First-principles data

At the LDA level, tetragonal CaCdMg2Se2Te2 [I4/mmm] shows a calculated band gap of 0.45 eV.
At the PBEsol level, tetragonal Au2PSr [I-4m2] shows a DOS within ~0.2 eV of EF of 0.476 states/eV per atom and an average band velocity magnitude at EF of 4.052 10⁵ m/s.
At the HSE06 level, the point defect P_Al⁰ (site 2 of 2) in tetragonal Al3Ga2InP6 [P-4m2] (24-atom cell) shows a calculated largest spacing between adjacent energy levels near the Fermi level of 0.673 eV and a calculated HOMO-LUMO energy gap ΔEHL of 0.000 eV.
According to r2SCAN, the point defect Cu_In⁰ in cubic Al4CuInO8 [F-43m] (56-atom cell) has a calculated largest spacing between adjacent energy levels near the Fermi level of 1.070 eV and a calculated HOMO-LUMO energy gap ΔEHL of 0.000 eV.
At the HSE06 level, the point defect v_F⁰ in trigonal CrF6LiSr [P312] (27-atom cell) shows a calculated largest spacing between adjacent energy levels near the Fermi level of 3.310 eV, a calculated HOMO-LUMO energy gap ΔEHL of 3.310 eV, a total magnetization of the cell of 10 μ_B and a largest on-site spin moment of 3.606 μ_B.
At the PET-OMAD-S (machine-learned potential) level, Y3Sc3RhSi2 [P-62m] shows a polycrystalline shear modulus in the Voigt-Reuss-Hill approximation of 39.15 GPa, a modulus of elasticity (Hill average) of 100.3 GPa, a second-order elastic constant C11 of 124.6 GPa, a second-order elastic constant C12 of 48.71 GPa, a second-order elastic constant C13 of 58.70 GPa and a second-order elastic constant C33 of 106.8 GPa.
According to r2SCAN, the (100) surface of tetragonal PdPtZr6 [I4/mmm] (11.7 Å film) has a ⟨dNN⟩ of 2.851 Å, a film thickness t from the outermost nuclear positions of 9.411 Å and a shortest interatomic distance of 2.701 Å.
According to HSE12, SrCa7 [Fm-3m] has a DOS within ~0.4 eV of EF of 0.857 states/eV per atom.
According to r2SCAN, orthorhombic CuGe2Ni3Si2Sr4 [Fmm2] has a density ρ of 4.535 g/cm3, a ⟨dNN⟩ of 2.603 Å, a lattice constant a of 8.167 Å, a lattice parameter b of 8.186 Å, a lattice parameter c of 17.34 Å and an average nearest-neighbor distance around Ni (CN = 4) of 2.327 Å.
At the LDA level, orthorhombic AlCu9In2 [Immm] (remark: doubtful: it includes the strain energy of another functional's geometry) shows a ΔHf of -0.05 eV atom⁻¹.
According to r2SCAN, a (0001) film of AcAt3 (about 12 Å thick, with Br for the outermost At) has a CBM depth below vacuum of 2.79 eV.
According to HSE06, a neutral Ni vacancy (site 1 of 2) in Fr2Ni3S4 [Fmmm] (36-atom cell, from the pure elements) (remark: doubtful: it includes the strain energy of another functional's geometry) has a formation enthalpy of 3.67 eV.
According to HISS, the (110) surface of tetragonal Au5ScY4 [P4/mmm] (4.9 Å film) has a DOS within ~0.2 eV of EF of 0.757 states/eV per atom.
At the r2SCAN level, the (11-20) surface of hexagonal AsCaCu [P-6m2] (10.2 Å film) shows a calculated band gap of 0.00 eV.
At the PBEsol level, monoclinic NbSbSe4 [C2/m] shows a calculated band gap of 0.00 eV.
At the r2SCAN level, the (110) surface of cubic MgSr2Zn [Fm-3m] (5.6 Å film) (remark: doubtful) shows a DOS within ~0.2 eV of EF of 0.701 states/eV per atom.
At the HSE06 level, the point defect C_N⁰ in rhombohedral CN3S3Sc8 [R-3m] (60-atom cell, from the pure elements) (remark: doubtful: it includes the strain energy of another functional's geometry) shows a formation enthalpy of 1.96 eV.
At the PET-OMAD-S (machine-learned potential) level, tetragonal Ag5Pt4 [I4/mmm] shows a polycrystalline shear modulus in the Voigt-Reuss-Hill approximation of 50.57 GPa, a modulus of elasticity (Hill average) of 137.9 GPa, a second-order elastic constant C11 of 239.8 GPa, a second-order elastic constant C12 of 116.0 GPa, a second-order elastic constant C13 of 146.7 GPa and a second-order elastic constant C33 of 217.3 GPa.
According to SCAN+rVV10, the point defect Sn_Se in sphalerite SeZn (1 in 16) has a total magnetization of the cell of 2 μ_B and a largest on-site spin moment of 0.475 μ_B.
According to r2SCAN, Sc5Ni2Bi [I4/mcm] has a lattice constant a of 6.970 Å and a lattice parameter c of 13.52 Å.
At the r2SCAN+SOC level, the (010) surface of orthorhombic Mo3TaTi [Fmm2] (6.8 Å film) (remark: doubtful: it includes the strain energy of another functional's geometry) shows a surface formation energy of 2.72 J/m².
At the r2SCAN level, the point defect Cu_Pt in orthorhombic Ga2IrLaPt [Cmme] (1 in 6) shows a DOS within ~0.4 eV of EF of 0.475 states/eV per atom.
According to HSE06, the point defect B_C (site 2 of 3) in orthorhombic C3Mo4Si [Pmm2] (8.33% B) has a DOS within ~0.4 eV of EF of 0.303 states/eV per atom.
According to HISS, a neutral Cu vacancy in CuInSn [R-3m] (24-atom cell) has a DOS within ~0.4 eV of EF of 0.333 states/eV per atom.
At the r2SCAN+SOC level, the (001) surface of monoclinic AlGa2InS6 [C2/c] (9.3 Å film) shows a surface formation energy of 0.50 J/m².
According to PBEsol, monoclinic Ag3Al2O6Sc [C2/m] has a static dielectric constant κ of 11.9.
According to PBEsol, orthorhombic Ce2CuMg4Pt [Amm2] has a cell volume per atom of 21.6 Å³ per atom.
According to HISS, HfPt6Al [P4/mmm] has a DOS within ~0.4 eV of EF of 0.368 states/eV per atom.
According to PBEsol, the (010) surface of monoclinic Au4La3Sn2 [C2/m] (4.7 Å film) (remark: doubtful: this method may have relaxed the cell to another structure than the given one) has a DOS within ~0.2 eV of EF of 0.854 states/eV per atom.
At the LDA level, the point defect N_i⁰ in monoclinic Ag4Cu [C2/m] (30-atom cell) shows a DOS within ~0.4 eV of EF of 0.269 states/eV per atom.
As measured, undoped AgAlSe2 (chalcopyrite, I-42d) has a band gap of 2.55 eV. At the HSE06 level, the point defect Na_Al in chalcopyrite AgAlSe2 (10% Na) shows a calculated largest spacing between adjacent energy levels near the Fermi level of 2.090 eV and a calculated HOMO-LUMO energy gap ΔEHL of 0.000 eV.
At the PBEsol level, orthorhombic BeTe2Zn [Pmn21] shows a compression modulus of 55 GPa.